Computed values

r2SCAN shifted to the HSE06 gap predicts that K<sub>14</sub>In<sub>4</sub>O<sub>13</sub> in P2<sub>1</sub>/c, No. 14 has a refractive index at 589 nm for light polarized at 6° to a of 1.74, a RI at 589 nm (along b) of 1.74 and a refractive index (589 nm, nearly ⊥ ab plane) of 1.75.

r2SCAN+rVV10 shifted to the HSE06 gap gives RbCaIBr<sub>2</sub> in P4mm, No. 99 a n<sub>⊥c</sub> (λ = 589 nm) of 1.77 and a n (E ∥ c, λ = 589 nm) of 1.79.

r2SCAN+rVV10 shifted to the HSE06 gap predicts that W<sub>2</sub>MoSe<sub>2</sub>S<sub>4</sub> in P3m1, No. 156 has a n<sub>⊥c</sub> (λ = 589 nm) of 4.79 and a n (E ∥ c, λ = 589 nm) of 3.05.

r2SCAN+rVV10 shifted to the HSE06 gap predicts that C24H34N4NiS4 in P-1 has a refractive index at 589 nm in a direction 55° from the b axis of 1.70, a refractive index at 589 nm at 42° to the c axis of 1.76 and a refractive index at 589 nm for light polarized at 32° to a of 1.91.

r2SCAN+rVV10 shifted to the HSE06 gap gives NaInGeSe<sub>4</sub> in I-4, No. 82 a n<sub>⊥c</sub> (λ = 589 nm) of 2.72 and a n (E ∥ c, λ = 589 nm) of 2.57.

r2SCAN+U shifted to the HSE06 gap predicts that Ba<sub>3</sub>V(BO<sub>3</sub>)<sub>3</sub> in R-3, No. 148 has a n<sub>⊥c</sub> (λ = 589 nm) of 1.80 and a n (E ∥ c, λ = 589 nm) of 1.82.

r2SCAN shifted to the HSE06 gap gives Na3MgHP2O8 in P-1 a refractive index at 589 nm at 30° to the c axis of 1.55, a refractive index at 589 nm in a direction 35° from the b axis of 1.56 and a refractive index at 589 nm for light polarized at 47° to a of 1.59.

r2SCAN shifted to the HSE06 gap gives Bi<sub>25</sub>O<sub>38</sub> in P1, No. 1 a refractive index at 589 nm in a direction 21° from the b axis of 2.40, a refractive index at 589 nm at 45° to the c axis of 2.41 and a refractive index at 589 nm for light polarized at 50° to a of 2.43.

r2SCAN+rVV10 shifted to the HSE06 gap predicts that C<sub>14</sub>H<sub>14</sub>O<sub>7</sub>Zn in P2<sub>1</sub>, No. 4 has a RI at 589 nm (along b) of 1.62, a refractive index n for 589 nm light polarised nearly normal to the b–c plane of 1.81 and a refractive index at 589 nm at 4° to the c axis of 2.09.

r2SCAN+rVV10 shifted to the HSE06 gap gives Sr2GeP2 in P21/c a refractive index n for 589 nm light polarised nearly normal to the b–c plane of 2.61, a RI at 589 nm (along b) of 3.37 and a refractive index at 589 nm at 6° to the c axis of 4.34.

r2SCAN+U shifted to the HSE06 gap predicts that BaUTaO<sub>6</sub> in P-31c, No. 163 has a n<sub>⊥c</sub> (λ = 589 nm) of 2.03 and a n (E ∥ c, λ = 589 nm) of 1.86.

r2SCAN+U shifted to the HSE06 gap gives Ce<sub>2</sub>Ti<sub>2</sub>SiO<sub>9</sub> in C2/m, No. 12 a refractive index along c* at a wavelength of 589 nm of 2.14, a n<sub>a</sub>(589 nm) of 2.20 and a RI at 589 nm (along b) of 2.22.

r2SCAN+rVV10 shifted to the HSE06 gap predicts that Cs<sub>2</sub>NbSBr<sub>5</sub> in I4mm, No. 107 has a n<sub>⊥c</sub> (λ = 589 nm) of 2.18 and a n (E ∥ c, λ = 589 nm) of 2.27.

r2SCAN+rVV10 shifted to the HSE06 gap predicts that Sn2TeAt2 in R-3m has a n<sub>⊥c</sub> (λ = 589 nm) of 5.85 and a n (E ∥ c, λ = 589 nm) of 4.66.

r2SCAN+U shifted to the HSE06 gap gives Na3ScCr2O6 in C2/m a refractive index along c* at a wavelength of 589 nm of 1.84, a n<sub>a</sub>(589 nm) of 1.98 and a RI at 589 nm (along b) of 1.98.

r2SCAN shifted to the HSE06 gap gives Pr<sub>5</sub>C<sub>2</sub>Cl<sub>9</sub> in P-1, No. 2 a refractive index at 589 nm in a direction 50° from the b axis of 2.39, a refractive index at 589 nm for light polarized at 20° to a of 2.45 and a refractive index (589 nm, nearly ⊥ ab plane) of 3.07.

r2SCAN+rVV10 shifted to the HSE06 gap gives tetragonal BiOCl a n<sub>⊥c</sub> (λ = 589 nm) of 2.48 and a n (E ∥ c, λ = 589 nm) of 2.29. Experiment gives it a refractive index of 2.15 (bismoclite, at 589 nm, in the basal plane) and a refractive index of 2.15 (at 589 nm, 298 K).

r2SCAN shifted to the HSE06 gap predicts that MgRhF6 in R-3 has a n<sub>⊥c</sub> (λ = 589 nm) of 1.86 and a n (E ∥ c, λ = 589 nm) of 2.07.

r2SCAN+U shifted to the HSE06 gap gives KCr<sub>3</sub>O<sub>8</sub> in C2/m, No. 12 a refractive index at 589 nm at 17° to the c axis of 2.17, a refractive index at 589 nm for light polarized at 24° to a of 2.23 and a refractive index n for 589 nm light polarised nearly perpendicular to (010) of 2.26.

r2SCAN shifted to the HSE06 gap predicts that BaCdAs<sub>2</sub>O<sub>7</sub> in P-1, No. 2 has a refractive index at 589 nm at 15° to the c axis of 1.80, a refractive index at 589 nm in a direction 39° from the b axis of 1.81 and a refractive index at 589 nm for light polarized at 38° to a of 1.82.

r2SCAN+rVV10 shifted to the HSE06 gap predicts that RbPmTe4 in P4/nbm has a n<sub>⊥c</sub> (λ = 589 nm) of 4.54 and a n (E ∥ c, λ = 589 nm) of 2.65.

r2SCAN+rVV10 shifted to the HSE06 gap predicts that C<sub>12</sub>H<sub>12</sub>FeN<sub>10</sub>O<sub>2</sub> in P2<sub>1</sub>/c, No. 14 has a refractive index at 589 nm at 32° to the c axis of 1.55, a RI at 589 nm (along b) of 2.10 and a refractive index at 589 nm for light polarized at 23° to a of 2.24.

r2SCAN+rVV10 shifted to the HSE06 gap predicts that C<sub>8</sub>H<sub>18</sub>O<sub>12</sub>U in P-1, No. 2 has a refractive index at 589 nm in a direction 40° from the b axis of 1.56, a refractive index at 589 nm in a direction 50° from the b axis of 1.61 and a refractive index at 589 nm at 13° to the c axis of 1.64.

r2SCAN+U+rVV10 shifted to the HSE06 gap gives MnIn<sub>2</sub>Br<sub>4</sub> in Fddd, No. 70 a n<sub>a</sub>(589 nm) of 2.08, a RI at 589 nm (along b) of 2.14 and a n (E ∥ c, λ = 589 nm) of 2.19.

r2SCAN+rVV10 shifted to the HSE06 gap gives SrB2Se4 in R-3 a n<sub>⊥c</sub> (λ = 589 nm) of 2.60 and a n (E ∥ c, λ = 589 nm) of 2.05.

r2SCAN shifted to the HSE06 gap gives ilmenite-type LiNbO<sub>3</sub> a n<sub>⊥c</sub> (λ = 589 nm) of 2.19 and a n (E ∥ c, λ = 589 nm) of 1.93. Measurements on LiNbO3 (R3c) find a refractive index of 2.2 (at 1500 nm, in the basal plane) and a refractive index of 2.2083 (single crystal, at 600 nm, along c, 298 K).

r2SCAN shifted to the HSE06 gap gives RbAuH<sub>2</sub> in I4/mcm, No. 140 a n<sub>⊥c</sub> (λ = 589 nm) of 2.14 and a n (E ∥ c, λ = 589 nm) of 2.20.

r2SCAN shifted to the HSE06 gap gives PdF2 in Pbca a n<sub>a</sub>(589 nm) of 2.26, a RI at 589 nm (along b) of 2.46 and a n (E ∥ c, λ = 589 nm) of 2.01.

r2SCAN+rVV10 shifted to the HSE06 gap predicts that Gd<sub>2</sub>H<sub>2</sub>BrCl<sub>3</sub> in P3m1, No. 156 has a n<sub>⊥c</sub> (λ = 589 nm) of 2.02 and a n (E ∥ c, λ = 589 nm) of 1.91.

r2SCAN+rVV10 shifted to the HSE06 gap predicts that GaSiS3 in P-31m has a n<sub>⊥c</sub> (λ = 589 nm) of 3.02 and a n (E ∥ c, λ = 589 nm) of 2.56.

r2SCAN shifted to the HSE06 gap gives PmScNpO<sub>6</sub> in P-31c, No. 163 a n<sub>⊥c</sub> (λ = 589 nm) of 2.14 and a n (E ∥ c, λ = 589 nm) of 1.99.

r2SCAN+U shifted to the HSE06 gap gives ZrWO<sub>4</sub> in I4<sub>1</sub>/amd, No. 141 a n<sub>⊥c</sub> (λ = 589 nm) of 2.46 and a n (E ∥ c, λ = 589 nm) of 2.47.